[PET-MAD-S 1.6 (machine-learned potential)] wurtzite zinc sulfide, +2.4% uniaxial strain along [11-20]: strain-induced change in total energy = 3.079 meV atom⁻¹, σ_uniaxial (tensile > 0) = 2.114 GPa
[r2SCAN+D3(BJ)] ZnAg2SiSSe3 [Cm], -2.4% biaxial strain in the (100) plane, other dimensions held: strain-induced change in total energy = 11.89 meV atom⁻¹, avg. in-plane stress (+ = tension) = -3.543 GPa
[WC] ordered Sc0.5Al0.5N [P-4m2], +2% biaxial strain in the (001) plane, other dimensions held: strain-induced change in total energy = 10.51 meV atom⁻¹, avg. in-plane stress (+ = tension) = 6.517 GPa
[MACE-MPA-0 (machine-learned potential)] Ta2ZrHfGe2 [I4mm], -1% uniaxial strain along [110]: strain-induced change in total energy = 1.803 meV atom⁻¹, σ_uniaxial (tensile > 0) = -3.141 GPa
[vdW-DF2] t-zirconia, +4.5% shear strain between [100] and [001]: strain-induced change in total energy = 0.639 meV atom⁻¹, shear stress component = 0.367 GPa
[PET-MAD-S 1.6 (machine-learned potential)] ordered Ga0.25Al0.75N [P-43m], +0.75% biaxial strain in the (001) plane: strain-induced change in total energy = 1.161 meV atom⁻¹, avg. in-plane stress (+ = tension) = 2.217 GPa
[rev-vdW-DF2] ScInN2 [I41/amd], +1.5% biaxial strain in the (001) plane: strain-induced change in total energy = 4.567 meV atom⁻¹, avg. in-plane stress (+ = tension) = 4.151 GPa
[PBEsol] wurtzite gallium arsenide, -1.5% biaxial strain in the (11-20) plane: strain-induced change in total energy = 4.938 meV atom⁻¹, avg. in-plane stress (+ = tension) = -2.288 GPa
[HSE06] α′-InAg3 [Pm-3m], -0.5% uniaxial strain along [111] (remark: doubtful: the k-mesh, or the interpolation on it, may be too coarse): strain-induced change in total energy = 0.176 meV atom⁻¹, σ_uniaxial (tensile > 0) = -0.652 GPa
[MS0] γ-tellurium dioxide, -2.4% uniaxial strain along [100]: strain-induced change in total energy = 1.848 meV atom⁻¹, σ_uniaxial (tensile > 0) = -1.272 GPa
[PET-MAD-S 1.6 (machine-learned potential)] magnesium selenide (MgSe) [R3m], +3% uniaxial strain along [1-100]: strain-induced change in total energy = 3.475 meV atom⁻¹, σ_uniaxial (tensile > 0) = 1.438 GPa
[PBEsol] ordered SrSe0.8Te0.2 [Immm], +2.4% uniaxial strain along [001]: strain-induced change in total energy = 3.230 meV atom⁻¹, σ_uniaxial (tensile > 0) = 1.392 GPa